Calculated properties

## CuZr2As3 [P-4m2, No. 115]
PBEsol results
density of states within about 0.2 eV of the Fermi energy: 0.405 states/eV per atom
Hill shear modulus: 52.25 GPa
E_VRH: 137.5 GPa
C11: 201.2 GPa
C12: 89.45 GPa
C13: 86.21 GPa

## In2H2IBr3 [P3m1, No. 156], at the lattice parameters of Sc2H2IBr3
LDA results
density of states within about 0.2 eV of the Fermi energy: 0.208 states/eV per atom

## Sr2Li3Al4Si [P-4m2, No. 115]
r2SCAN+rVV10 results
density of states within about 0.2 eV of the Fermi energy: 0.386 states/eV per atom

## Ca3Ag2Al [Cmmm, No. 65]
r2SCAN results
density of states within about 0.2 eV of the Fermi energy: 0.535 states/eV per atom
Drude plasma energy ħω_p averaged over directions: 4.303 eV
direction-averaged resistivity scaling figure of merit (ρ0λ): 18.11 10⁻¹⁶ Ω m²

## Al4NP2Bi [P-4m2, No. 115], at the lattice parameters of Al4NP2Sb
LAK results
density of states within about 0.2 eV of the Fermi energy: 0.066 states/eV per atom

## Ag3Au3O4 [R-3m, No. 166]
HSE06 results
density of states within about 0.2 eV of the Fermi energy: 0.471 states/eV per atom

## B5N4Sb [Imm2], on the lattice of B5N4As
LDA results
density of states within about 0.2 eV of the Fermi energy: 0.105 states/eV per atom

## MgYIr2Ga2 [P-3m1, No. 164]
r2SCAN+rVV10 results
density of states within about 0.2 eV of the Fermi energy: 0.240 states/eV per atom

## Sr2Al3Ge [R-3m], on the lattice of Sr2Al3Sn
HSE06 results
density of states within about 0.2 eV of the Fermi energy: 0.362 states/eV per atom

## ZrTa3Al2 [Fmm2], on the lattice of ZrTa3Ga2
optB88-vdW results
density of states within about 0.2 eV of the Fermi energy: 0.480 states/eV per atom

## ZrNbSiC [P63mc, No. 186], at the lattice parameters of ZrNbAlC
HSEsol+SOC results
density of states within about 0.2 eV of the Fermi energy: 0.311 states/eV per atom

## Hf5Ta [P-62m, No. 189]
OFR2 results
density of states within about 0.2 eV of the Fermi energy: 1.168 states/eV per atom

## Mg5Zr3 [I4/mmm, No. 139]
AM05 results
density of states within about 0.2 eV of the Fermi energy: 1.086 states/eV per atom

## Hf2ZrAl6 [P6/mmm, No. 191]
PBEsol+SOC results
density of states within about 0.2 eV of the Fermi energy: 0.468 states/eV per atom

## Zr3MoCu2 [P4/mmm]
mBEEF results
density of states within about 0.2 eV of the Fermi energy: 1.049 states/eV per atom

## K2ZnSnSeTe3 [Cm, No. 8]
vdW-DF2 results
density of states within about 0.2 eV of the Fermi energy: 0.294 states/eV per atom

## YCo3B2 [P6/mmm, No. 191], at the lattice parameters of ScCo3B2
PBEsol+SOC results
density of states within about 0.2 eV of the Fermi energy: 0.525 states/eV per atom
maximum atom-resolved spin moment: 0.000 Bohr magnetons

## Ba3PtAu2Sb3 [R32], on the lattice of Ba3PtAu2As3
SCAN+rVV10 results
density of states within about 0.2 eV of the Fermi energy: 0.177 states/eV per atom

## Zr3CdC [Pm-3m, No. 221], at the lattice parameters of Zr3InC
r2SCAN results
density of states within about 0.2 eV of the Fermi energy: 0.505 states/eV per atom
Drude plasma energy ħω_p averaged over directions: 3.718 eV
direction-averaged resistivity scaling figure of merit (ρ0λ): 16.26 10⁻¹⁶ Ω m²

## Mn5Si [Cmmm, No. 65], 8 GPa
WC results
density of states within about 0.2 eV of the Fermi energy: 1.198 states/eV per atom
spin polarisation in the vicinity of the Fermi level: 36.77 %
maximum atom-resolved spin moment: 1.966 Bohr magnetons

## TaAg2Cu3 [P4mm]
SCAN results
density of states within about 0.2 eV of the Fermi energy: 0.472 states/eV per atom

## InGaSe2 [R-3m]
vdW-DF-C09 results
density of states within about 0.2 eV of the Fermi energy: 0.279 states/eV per atom
Fermi-surface average of vF: 5.717 10⁵ m/s

## Ir2AgZn3 [Cmmm, No. 65]
PBEsol results
density of states within about 0.2 eV of the Fermi energy: 0.201 states/eV per atom
Hill shear modulus: 72.38 GPa
E_VRH: 192.8 GPa
Hill-averaged Poisson ratio: 0.332
polycrystalline longitudinal sound velocity: 4.568 km s⁻¹
transverse elastic wave velocity in the polycrystal: 2.292 km s⁻¹

## Ti3Au2Ga [P4/mmm, No. 123], at the lattice parameters of Ti3Pt2Ga
r2SCAN+SOC results
density of states within about 0.2 eV of the Fermi energy: 0.935 states/eV per atom

## Ti2NbB2 [P4/mbm, No. 127], at the lattice parameters of Ti2VB2
r2SCAN results
density of states within about 0.2 eV of the Fermi energy: 0.781 states/eV per atom

## Sc2RhZn [Fm-3m, No. 225]
BLYP results
density of states within about 0.2 eV of the Fermi energy: 0.636 states/eV per atom
Fermi-surface average of vF: 5.074 10⁵ m/s

## SrLaRu2Sn2 [P4mm, No. 99]
mBEEF results
density of states within about 0.2 eV of the Fermi energy: 0.694 states/eV per atom

## A15 Ti3Ir [Pm-3n, No. 223], ε_biax = +3.6% in the (001) plane
r2SCAN results
density of states within about 0.2 eV of the Fermi energy: 1.037 states/eV per atom
elastic strain energy: 7.434 meV atom⁻¹
average in-plane normal stress (+ tensile, − compressive): 3.280 GPa

## CoNi2Ga [P4/mmm, No. 123], uniaxial [001] strain of -3%, laterally clamped
WC results
density of states within about 0.2 eV of the Fermi energy: 1.194 states/eV per atom
Fermi-surface average of vF: 1.910 10⁵ m/s
spin polarisation in the vicinity of the Fermi level: -72.49 %
maximum atom-resolved spin moment: 1.313 Bohr magnetons

## VFeB2 [Amm2, No. 38], 10 GPa
PBEsol results
density of states within about 0.2 eV of the Fermi energy: 0.537 states/eV per atom
Fermi-surface average of vF: 3.220 10⁵ m/s
spin polarisation in the vicinity of the Fermi level: -12.11 %
maximum atom-resolved spin moment: 1.447 Bohr magnetons

## SrAgO2 [Cmmm, No. 65]
HSE06 results
density of states within about 0.2 eV of the Fermi energy: 0.069 states/eV per atom

## NbVAl2 [I4/mmm, No. 139]
PBEsol results
density of states within about 0.2 eV of the Fermi energy: 0.643 states/eV per atom
Fermi-surface average of vF: 4.498 10⁵ m/s
Drude plasma energy ħω_p averaged over directions: 5.203 eV
bare in-plane plasma frequency ωp,ab: 4.555 eV
ħω_p,c: 6.303 eV
direction-averaged resistivity scaling figure of merit (ρ0λ): 9.666 10⁻¹⁶ Ω m²